crystal  space group  theory  result
CuPtO2  Pmna, #53  r2SCAN+U  mass per unit volume 10.21 g/cc
AlRuVO5  P2/c  r2SCAN+U  largest local moment 0.83 μB; μ_0M_s 0.00 T; spin polarization ratio at the Fermi energy (absolute value) 99 %
Cu3Rh2Ir6PS16  I-42m, #121  HSE06  mass per unit volume 7.21 g/cc; energy above the convex hull of competing phases 110 meV atom⁻¹
Ti7Ge  P-6m2, #187  r²SCAN  mass per unit volume 5.09 g/cc; energy above the convex hull of competing phases 45 meV atom⁻¹; E_coh 4.79 eV atom⁻¹; density of states at the Fermi level 0.51 per eV per atom